Formula; Symmetry; Method; Result
Pd8Zn2Si; No. 71; DFT (r2SCAN); "nearest neighbours (Pd–Si) 2.34 Å; nearest neighbours (Pd–Zn) 2.65 Å; nearest neighbours (Pd–Pd) 2.70 Å"
NaAcTc2O8; I-4; DFT (r2SCAN); "nearest neighbours (Tc–O) 1.77 Å; nearest neighbours (Ac–O) 2.57 Å; nearest neighbours (Na–O) 2.58 Å"